DFT results

crystal, theory, remark, result
amorphous Sb38Ge27S35, r²SCAN+rVV10, a learned potential made the glass, mass density (ρ) 4.68 g/cm3
melt-quenched amorphous Si14.5Al12.6La11O57N5, a learned potential, -, mass density (ρ) 3.918 g/cm3; total atomic number density 72.367 atoms/nm³; mean coordination number (CN) of cations 4.994